Calculated properties

Task: estimate the r2SCAN+rVV10 result for the ligand transfer F* + Hacac → acac* + HF, which hands acac to a top Al atom (originally bonded to 3 O and 3 F) on F-terminated α-Al2O3(0001) (15.3 F/nm²) (cell area 1.37 nm²) (remark: the saddle may be that of another motion).
Answer: Bader charge of the reacting Al atom at the transition state 2.63 e, Bader charge of the reacting F atom at the transition state -0.81 e, Bader charge of the reacting H atom at the transition state 0.78 e and Bader charge of the reacting O atom at the transition state -1.35 e